(10-11)-oriented α-B surface [R-3m], 12.0 Å thin film / DFT-PBEsol / surface formation energy 2.57 J/m²
(001)-oriented ZrAg4 surface [Immm], 7.3 Å thin film / DFT-PBEsol / surface formation energy 1.05 J/m²
lakargiite (CaZrO3), (001)-oriented surface, 8.3 Å thin film / DFT-r2SCAN / surface formation energy 1.35 J/m²
(010)-oriented PtSeTe surface [P2_1/m], 9.8 Å thin film / AM05 (remark: doubtful: it includes the strain energy of another functional's geometry) / surface formation energy 0.93 J/m²
(110)-oriented LaY5Al4 surface [P4/mmm], 5.0 Å thin film / DFT-PBEsol / surface formation energy 1.12 J/m²
(110)-oriented CdCN2 surface [I-42d], 3.4 Å thin film / DFT-PBEsol / surface formation energy 0.28 J/m²
(100)-oriented Cs2Te3 surface [Immm], 8.8 Å thin film / DFT-PBEsol / surface formation energy 0.20 J/m²
(001)-oriented HfPt2Cu surface [Pmmn], 9.6 Å thin film / DFT (LDA) (remark: doubtful: it includes the strain energy of another functional's geometry) / surface formation energy 2.08 J/m²
(100)-oriented ScNi2B2C surface [I4/mmm], 6.7 Å thin film / DFT-r2SCAN / surface formation energy 2.52 J/m²
(110)-oriented ScFeAl2 surface [P4/mmm], 4.1 Å thin film / PET-OMat-S (machine-learned potential) / surface formation energy 1.44 J/m²
Sc2InAlN4 [P4mm], (110) surface, 6.7 Å film / DFT-PBEsol / surface formation energy 1.02 J/m²
(010)-oriented Ti2Ta4Nb surface [P-1], 18.3 Å thin film / DFT-HSE06 (remark: doubtful: it includes the strain energy of another functional's geometry) / surface formation energy 2.58 J/m²
(100)-oriented Ag4Cu surface [P4/nmm], 8.6 Å thin film / DFT-HSE06 (remark: doubtful: it includes the strain energy of another functional's geometry) / surface formation energy 0.99 J/m²
CaPd2Sb [Pnma], (110) surface, 7.8 Å film / PET-OMat-S (machine-learned potential) / surface formation energy 0.78 J/m²
(10-10)-oriented Ta3Nb3Pt2 surface [R32], 10.5 Å thin film / vdW-DF3-opt2 (remark: doubtful: it includes the strain energy of another functional's geometry) / surface formation energy 2.75 J/m²
(100)-oriented stannite Ag2CdGeSe4 surface [I-42m], 11.7 Å thin film / DFT-r2SCAN / surface formation energy 0.53 J/m²